formula, space group, case, measured, theory, remark, result
ordered Ta0.5Nb0.5N(100) surface, "Imm2, no. 44", 5.8 Å film, -, DFT-PBE, -, work function Φ 4.7 eV
MoFe(010) surface, "Cmme, no. 67", 4.2 Å film, -, DFT-PBE, doubtful: it includes the strain energy of another functional's geometry, specific surface energy 2.5 J/m2
Zn7Hg2S3Te6, "Cm, no. 8", -, -, DFT-r2SCAN, -, volumetric mass density 5.913 g/cm³; mean NN distance 2.515 Å; lattice constant a 7.352 Å; b 12.71 Å; length of lattice vector c 10.34 Å; interaxial angle β in the conventional cell 90.22 °
Zn3SSeTe, P3m1, "Bi substituting for S (site 2 of 2), 1 in 6", -, DFT-r2SCAN, -, substitution energy E_sub 3.1 eV
BeZnO2(110) surface, "I-42d, no. 122", 7.5 Å film, -, DFT-PBEsol, -, specific surface energy 1.3 J/m2
Mg2ZnCd3O6, "Cm, no. 8", -, -, WC, doubtful: it includes the strain energy of another functional's geometry, alloy formation enthalpy from the P31m parent compounds Mg5ZnO6 and ZnCd5O6 -3.109 meV per atom
IrPtGe2(010) surface, "Pmn2_1, no. 31", 11.0 Å film, -, DFT-r2SCAN, -, electronic density of states near the Fermi level (within about 0.2 eV) 0.461 states/eV per atom
tetragonal tungsten silicide(110) surface, -, 13.7 Å film, "WSi2 (hexagonal, P6222): band gap = 0.4 eV (film, resistivity vs temperature)", PW91, -, computed E_gap 0.0 eV
BaTiO3, Amm2, "N substituting for O (next to 2 Ti), 1 in 18", -, DFT-PBE, -, substitution energy E_sub 5.0 eV
ordered In0.5Ga0.25Al0.25P(010) surface, "Cm, no. 8", 8.0 Å film, -, DFT-r2SCAN, -, specific surface energy 0.8 J/m2
InGaAlSb3, "P1, no. 1", "neutral Va_In defect (site 2 of 2), 24-atom cell, from the pure elements", -, DFT-PBE, doubtful: it includes the strain energy of another functional's geometry, E_f 1.4 eV
Hg, -, "(001) film, about 8 Å thick, with Zn for the outermost Hg", -, DFT-PBEsol, doubtful, electronic density of states near the Fermi level (within about 0.2 eV) 0.281 states/eV per atom
low cristobalite (silicon(IV) oxide), -, "(001) surface, 8.9 Å film", "SiO2 (amorphous): electron affinity = 0.9 eV (300 K, approximate)", RPBE, -, CBM depth below vacuum 4.4 eV
1T-titanium(IV) selenide, -, "freestanding sheet, 3 layers", -, DFT-r2SCAN, -, electronic density of states near the Fermi level (within about 0.2 eV) 0.229 states/eV per atom
defect chalcopyrite manganese gallium sulfide, -, "neutral Va_Ga defect (site 1 of 2), 35-atom cell", -, DFT-PBE, -, mean outward displacement of first-shell atoms from the defect site 0.109 Å; largest displacement magnitude among host-lattice atoms 0.134 Å
SnS2 (stannic sulfide), -, "Br_S defect in a sheet, 1 in 24", -, PBE+D3(BJ), doubtful: it includes the strain energy of another functional's geometry, substitution energy E_sub -0.3 eV